Calculated properties

r²SCAN on HSE06 geometries gives a pair made of a Cl-for-O substitution and the F interstitial in monoclinic O2Zr (space group P21/c, No. 14) (charge -1, spin 1/2, on the O site with 3 Zr at a mean 2.09 Å, about C1 symmetry, nucleus: Zr with 7 O at 2.06 to 2.28 Å, 3.16 Å from the atom with the most spin) (remark: hardly checked against measurements for such a metal; the orbital term is left out, and may be large; the isotropic part lacks core polarization; in a test radical the isotropic part was over 25% off the all-electron value) an anisotropic component (A∥ − A_iso)/2 of the ⁹¹Zr hyperfine tensor of -5.00 MHz.